{"compound": "Ru2Si", "space_group": "Pnma", "system": "jump of one host Ru atom into a neighboring Ru vacancy, 2.76 Å jump with fractional vector -0.18, -0.5, -0.22, from the 4c Ru site whose nearest neighbor is Si at 2.45 Å to the 4c Ru site whose nearest neighbor is Si at 2.44 Å", "method": "r²SCAN + a wind-force scattering model", "remark": "this method missed its lab check; its sign is often wrong in transition metals", "electron-wind parameter K = ρZ_wind for I ∥ jump vector, counted negative when the wind drives the atom along the electron flow [μΩ cm]": 37, "K (= Z*w·ρ, I ∥ b, negative along the electron flow) [μΩ cm]": -73, "electron-wind coefficient K = Z*_wind ρ for current along c (negative for a push along the electron flow) [μΩ cm]": 155}
{"compound": "Os2Al3", "space_group": "I4/mmm", "system": "jump of one host Al atom into a neighboring Al vacancy, 2.68 Å jump with fractional vector -0.5, -0.5, 0.11, from the 4e Al site to an equivalent one", "method": "RPBE + a wind-force scattering model", "remark": "the same calculation in r2SCAN missed its lab check; its sign is often wrong in transition metals", "electron-wind parameter K = ρZ_wind for I ∥ jump vector, counted negative when the wind drives the atom along the electron flow [μΩ cm]": -126}